DFT results

Crystal; Space group; Method; Remark; Enthalpy of formation [eV atom⁻¹]; observed
BaGeZr2O6; Pmm2; SevenNet-l3i5 (machine-learned potential); -; -2.75; -
rhombohedral Pd2Co3; R-3m, #166; DFT (LDA); doubtful: it includes the strain energy of another functional's geometry; 0.14; -
trigonal MoTiS4; P-3m1, #164; PET-MAD-S 1.6 (machine-learned potential); doubtful: it includes the strain energy of another functional's geometry; -1.15; -
cubic CaTiO3; Pm-3m, #221; DFT-PBE; -; -3.08; CaTiO3 (perovskite, Pnma): formation enthalpy -3.4423 eV/atom (298.15 K)